Calculated properties

r²SCAN run on orthorhombic Ti2VO5 (Cmcm, orthorhombic), (100) slab finished: surface energy = 1.0 J/m²
HSEsol run on triclinic Ag8HgCdIn7AsTe7S7 (P1, triclinic), spin-restricted finished: formation energy = -0.3 eV per atom
r²SCAN run on tetragonal Y4O4TeF2 (I4/mmm, tetragonal) finished: volume = 16 Å³ per atom
r²SCAN run on B2 VRu (Pm-3m), (210) surface finished: work function = 4.2 eV